DFT results

1. the reaction MoO2(acac)2(g) + 4/3 AlH3(N(CH3)3)(g) → Mo(s) + 4/3 AlH2(acac)(g) + 4/3 N(CH3)3(g) + 10/3 CO(g) + 3 H2(g), acac: acetylacetonate: CCSD(T) with measured sublimation enthalpies Δ$_{r}$H(298 K) 1.87 eV